compound  space group  case  theory  remark  result
Fe5Pt2PdNi2  P4/mmm  (110) surface, 3.7 Å film  PBEsol  -  mean nearest-neighbor separation 2.433 Å; vertical distance between the film's topmost and bottommost nuclei 1.910 Å; shortest interatomic distance d_min 2.326 Å
BiTe2  C2/m  P substituting for Te (site 3 of 4), 1 in 24  r²SCAN+D3(BJ)-ATM+SOC  doubtful: it includes the strain energy of another functional's geometry  ΔE_sub 0.9 eV